Simulation summary

GGA-PBEsol run on Zn2AlMo3V6 [Immm] finished: N(E) within ~0.4 eV of EF = 1.000 states/eV per atom, isotropic shear modulus μ (Hill approximation) = 48.08 GPa, Young's modulus (Voigt–Reuss–Hill average) = 133.4 GPa, highest Γ-point phonon frequency of the simulation cell = 367.0 cm-1, V2MoAl–V2MoZn mixing energy (Fm-3m endmembers as reference) = -1.067 meV atom⁻¹, Poisson's ratio (Hill) = 0.387
HSE run on MgZrRu4 [F-43m], +1% biaxial strain in the (001) plane (remark: without LO-TO splitting) finished: maximum zone-center phonon frequency (no LO-TO splitting) = 309 cm-1